Computed values

The reaction [CH3O3S]* + MoCl5 → Cl* + [CH3O3S]MoCl4* at a full inhibitor layer of methanesulfonic acid (bound by MeSO3H → CH3SO3* + ½ H2; 5.6 per nm²) on bare (100) face of TiN (1.78 nm² slab cell, gas phase at 10 Pa) was studied in transition-state theory on rev-vdW-DF2//r²SCAN+rVV10 (remark: not checked against measurements; from a constrained structure, not a true saddle; the adsorbed precursor is ionized, so this holds only at about one per cell; the final products' energy is unknown; with estimated vibrations), where its log10 of the site-normalized net reaction rate in s⁻¹ at 250 °C, with competing channels neglected equals -40.5, its log10 of the site-normalized net reaction rate in s⁻¹ at 400 °C, with competing channels neglected equals -32.0 and its log10 of the site-normalized net reaction rate in s⁻¹ at 550 °C, with competing channels neglected equals -26.5.
The reaction Mo(C6H6)* + H2 → MoH(C6H6·H)* on amorphous TiO2 with 4.1 OH per nm², carrying the product of Mo(C6H6)2 → Mo(C6H6)* + C6H6 (1.46 nm² cell) was studied in optB88-vdW//r²SCAN+rVV10 (remark: not checked against measurements; a lower path may exist; one patch of a glass that a learned potential made; the precursor's own reaction is doubtful; the reference surface relaxed to a lower form), where its ΔE‡ relative to the separated reactants equals 0.32 eV.